Simulation summary

Ge7S3SeTe3 [P1], Al substituting for Ge (next to 1 S and 2 Se), 1 in 14 by HSE06 hybrid DFT (remark: doubtful: it includes the strain energy of another functional's geometry) → ΔE_sub -0.76 eV
Ga3Ti10As3 [P-62m], Hf incorporated on the Ti sublattice (next to 2 As, 3 Ga and 10 Ti), 1 in 20 by r2SCAN meta-GGA → unit cell dimension a 7.556 Å, lattice parameter c 5.202 Å, ⟨dNN⟩ (dopant site, 15-fold coordination) 3.066 Å, ΔV/V (per-atom volumes) 0.824 %